Within r2SCAN+rVV10, Cs2ReBr5F (I4mm) is found to have a d_NN(Re–F) of 1.95 angstrom, a d_NN(Re–Br) of 2.52 angstrom and a d_NN(Cs–Br) of 3.72 angstrom. Within r2SCAN, Lu2HfIr3 (P4/mmm) is found to have a Fermi-level density of states g(E_F) in the presence of SOC of 0.37 per eV per atom and a SOC-corrected cohesive energy of 6.61 eV per atom. Within r2SCAN+rVV10 shifted to the HSE06 gap, Ba₂YScS₅ (#36) is found to have an E_onset (direct absorption, α = 1/μm) of 3.36 eV, a calculated onset–gap separation (E_onset − E_gap) of 0.63 eV, an E_onset (direct absorption, α = 10/μm) of 3.65 eV, an optical absorption coefficient for vertical transitions at a wavelength of 589 nm of 0.00 per μm and an ideal solar cell efficiency η (thickness L = 0.5 μm, direct absorption) of 2.2 %. Ba2CrUO6 (Fm-3m) was studied in r2SCAN+U, where its m_e* equals 1.90 m0. Within r2SCAN, Sc4SiS2 (Cmcm) is found to have a reflectance dip wavelength of 580 nm and a reflectivity at the dip of 39 %. Within r2SCAN+rVV10, La6Ge3TeSe2 (C2/m) is found to have an average volume of lanthanum atoms by Bader partitioning of 24.0 Å³, an average volume of germanium atoms by Bader partitioning of 37.0 Å³, an average volume of tellurium atoms by Bader partitioning of 41.6 Å³ and an average volume of selenium atoms by Bader partitioning of 36.0 Å³. AuGeTe₂ (#25) was studied in r2SCAN+rVV10, where its average volume per atom equals 24.5 Å^3/atom. Within r2SCAN, Tm₂Mo₃Si₄ (#14) is found to have a Tm 5d PDOS per atom integrated over occupied states of 2.4, a centre of gravity of the occupied Tm 5d states with respect to the Fermi energy of -3.11 eV, a Mo 4d PDOS per atom integrated over occupied states of 5.4, a centre of gravity of the occupied Mo 4d states with respect to the Fermi energy of -2.67 eV, a Si 3p PDOS per atom integrated over occupied states of 2.8 and a centre of gravity of the occupied Si 3p states with respect to the Fermi energy of -3.69 eV. Ag₂Ti₄O₉ (#12) was studied in r2SCAN, where its m_e* (DOS) equals 5.8 m0, its effective density of states for electrons at T = 300 K equals 3.5e+20 cm^-3, its energy distance from the lowest conduction band to the next equals 0.16 eV, its m_h equals 3.6 m0, its hole density-of-states effective mass equals 6.5 m0 and its N_v at 300 K equals 4.1e+20 cm^-3. Within r2SCAN, SrZn₂GeSi (#107) is found to have an unscreened plasma energy of the conduction electrons of 3.86 eV, a lowest bare plasma energy over all polarisations of 3.07 eV, a lowest plasmon energy of 13.92 eV, a total solar absorptance of an opaque surface of 49 %, a VLT (10 nm film) of 20 % and a spectral width of the hyperbolic regime of 0.00 eV. Within r2SCAN+U, MnVO(PO₄) (#2) is found to have a spacing between the uppermost valence band and the next one of like spin of 0.00 eV. C₆H₈F₅NS (#2) was studied in r2SCAN+rVV10, where its nitrogen electric field gradient (V_zz) equals 2.12 ×10²¹ V/m², its (V_xx − V_yy)/V_zz at the N site equals 0.18, its N quadrupolar coupling constant C_Q (absolute value) equals 1.05 MHz, its highest nuclear quadrupole resonance frequency of nitrogen equals 0.833 MHz, its sulfur electric field gradient (V_zz) equals -14.7 ×10²¹ V/m² and its (V_xx − V_yy)/V_zz at the S site equals 0.14. TlIBr2 (R-3m) was studied in r2SCAN+rVV10, where its thallium electric field gradient (V_zz) equals 1.80 ×10²¹ V/m², its (V_xx − V_yy)/V_zz at the Tl site equals 0.00, its iodine electric field gradient (V_zz) equals 180 ×10²¹ V/m², its (V_xx − V_yy)/V_zz at the I site equals 0.00, its I quadrupolar coupling constant C_Q (absolute value) equals 2987 MHz and its highest nuclear quadrupole resonance frequency of iodine equals 896 MHz. Within r2SCAN, Li₃PtIn₃O₈ (#166) is found to have an average volume per atom of 11.4 Å^3/atom. LaRh₂Al₁₀ (#63) was studied in r2SCAN, where its ρλ along the worst axis equals 38.4 ×10⁻¹⁶ Ω m². C₁₉H₁₅N₂P (#2) was studied in r2SCAN+rVV10, where its E_above_hull equals 214 meV atom⁻¹, its E_coh equals 5.23 eV per atom and its theoretical density equals 1.34 g/cc.